trigonal Be3Mg5S6Se2 [P3m1, trigonal] by M06-SX => atomic volume 20.0 Å³ per atom
triclinic CuAlCOCl4 [P-1, triclinic], uniaxially strained by +0.5% along [100] by HSE06+D3(BJ) (remark: doubtful: the cell may not be fully relaxed) => calculated E_g^dir 5.538 eV